Simulation summary

According to r2SCAN + spin-orbit coupling, rhombohedral MgMnN2 (space group R-3m, no. 166) has a magneto-crystalline anisotropy energy density K_MCA of 0.069 MJ/m³ and a magnetic anisotropy energy (MAE) of 0.016 meV per magnetic atom.
According to r2SCAN + spin-orbit coupling, Y2Co15Al2 (space group R-3m) has a magneto-crystalline anisotropy energy density K_MCA of 0.35 MJ/m³, a magnetic anisotropy energy (MAE) of 0.035 meV per magnetic atom, a μ₀H_a of 0.78 T, a magnetic hardness parameter √(K/(μ₀M_s²)) of 0.59 and a BH_max limit of 247 kJ/m³.